When ScSi2O6 [P3] is calculated with r2SCAN (remark: the magnetic order is undecided), the net magnetic moment μ is 0.06 μB/atom. We ran r2SCAN on VMn2Co3B3 [Pmma] and found that its B_0 is 243 GPa. When Mg3Fe9O16 [I-42d] is calculated with r2SCAN+U, the ρ_calc is 4.53 g/cm³ and the decomposition energy (negative if stable) is 37 meV per atom. We ran HSE06 on Ag2Mn4GeTe3 [P-4m2] and found that its calculated band gap is 0.00 eV. When CuV2S4 [Cm] is calculated with r2SCAN, the net magnetic moment μ is 0.43 μB/atom. When GdIn2O4 [P2_1/m] is calculated with r2SCAN, the average volume per atom is 14.9 Å^3/atom. We ran PBEsol+DMFT at 600 K with U = 6.4 eV and a fixed double counting on Co2Pt [P-3m1] (u: 6.4, double counting: fixed, kelvin: 600) and found that its smaller of the magnetic-ion shares of the valence and conduction band edge states in DMFT, taken as 0 when no gap exists or a wide band sets it is 0.00 %. We ran r2SCAN+rVV10 on NiTi2Te5 [R-3m] (remark: the magnetic order is undecided) and found that its largest local moment is 0.15 Bohr magnetons, its saturation magnetization is 0.01 T, its Fermi-level spin polarization magnitude is 20 % and its ferromagnetic stabilization energy relative to the lowest competing magnetic order is 1 meV per magnetic atom. We ran G0W0@r2SCAN on KNaAg2(NO3)2F2 [Imm2] and found that its minimum direct G0W0 band gap (r2SCAN starting point) is 5.42 eV and its ΔE_g (direct minus fundamental, G0W0 from r²SCAN) is 0.53 eV. When Co2Hf2NbN5 [P2_1/m] is calculated with r2SCAN, the ΔE_f is -1.05 eV/atom. We ran r2SCAN+rVV10 on W3S7 [R-3m] and found that its ΔE_f is -0.50 eV/atom. We ran r2SCAN on Mn3OsIr8B4 [R3m] (remark: the magnetic order is undecided) and found that its net magnetic moment μ is 0.22 μB/atom.